DFT results

SOGGA gives the (110) surface of Ti3Cu in P4/mmm (6.1 Å film) an electronic DOS in a window of about ±0.2 eV centered on the Fermi energy of 1.787 states/eV per atom. PBEsol gives Bi on the W site in VWCr2 in #123 (1/8 substitution) an electronic DOS in a window of about ±0.4 eV centered on the Fermi energy of 0.749 states/eV per atom.